{"compound": "parallel bilayer of H-WTe2 on PtS2 in AbC CaC stacking", "system": "sites lettered from the bottom, anions in capitals, strained to a common lattice", "method": "HSE06-D3(BJ) on r2SCAN+rVV10 geometries", "remark": "not checked against measurements; sensitive to the layer spacing, which this method didn't relax", "energy relative to AbC AbA stacking [meV per unit cell]": 157.46}
{"compound": "bond scission of adsorbed Al(C2H5)F2 that gives AlF2* and C2H5* on the Al-terminated (10-11) surface of Ni2Al3", "method": "r2SCAN+rVV10//rev-vdW-DF2", "remark": "this method puts whole depositions too far uphill", "reaction energy with each species adsorbed separately [eV]": 0.36}
{"compound": "diamond cubic Si", "system": "nearest-neighbor Au_Si–Li_i pair, net spin 2 μB at charge 0 and 1 μB at charge -1", "method": "DD-r2SCAN", "remark": "the spin is unsure", "offset ΔQ of the potential energy curve minima for charge states 0 and -1 [amu^½ Å]": 1.69, "largest single-atom relaxation between charge states 0 and -1 [angstrom]": 0.08}
{"compound": "interstitial H near the interface of amorphous SiO2 on β-Ga2O3(-201)", "system": "1.6 Å into the amorphous SiO2 from interface 2, bonded to 1 O at charge +1, bonded to 1 Ga at charge -1", "method": "HSE06", "remark": "one site in one model; the H stays a proton, with its electrons on the stack's own atoms", "total spin magnetization in charge state 0 [Bohr magnetons]": 1, "d(H–O), shortest bond of the H atom, q = 0 [angstrom]": 1.038, "Q(H) from IAO analysis, charge state 0 [e]": 0.33, "largest local magnetic moment by Hirshfeld analysis, on Ga, charge state 0 [Bohr magnetons]": 0.42}
{"compound": "amorphous Ga-Zn oxide (Ga:Zn = 1:5)", "system": "O atom (bonded to 4 Zn at 1.93 to 2.03 Å), defect-free, quenched sample 4", "method": "HSE06 on r2SCAN geometries", "remark": "such values missed their lab check; a learned potential made the glass; the sign means little, as η is near 1", "oxygen-17 quadrupolar coupling C_Q [MHz]": 1.87}
{"compound": "the gas-phase ligand exchange MoO2(acac)2 + BH3 → MoH(O)2(acac) + BH2OC(CH3)(CHC(CH3)(O))", "system": "acac: acetylacetonate", "method": "ωB97X-D3(BJ)", "entropy change of the reaction at 298 K and 1 bar [J/(mol K)]": 38.4, "ZPE correction to ΔH_rxn [kJ/mol]": 12.8}
{"compound": "Zn0.67Mg0.33O (wurtzite), Be content 4.17% of cation sites", "system": "stress-free, one quasi-random Zn30Mg16Be2O48 cell", "method": "HSE06", "remark": "not checked against measurements", "cell parameter a [angstrom]": 3.231, "unit-cell parameter c [angstrom]": 5.144}
{"compound": "substitutional O on the site of a threefold N with two Ga and one Al neighbours, near the Si3N4/polar Al0.25Ga0.75N interface", "system": "1.1 Å into the Al0.25Ga0.75N from interface 2, the N face, (000-1), of Al0.25Ga0.75N against Si3N4", "method": "HSE06", "remark": "one site in one model", "total spin magnetization in charge state 0 [Bohr magnetons]": 0.00, "d(O–Al), shortest bond of the O atom, q = 0 [angstrom]": 1.818, "Q(O) from IAO analysis, charge state 0 [e]": -0.80}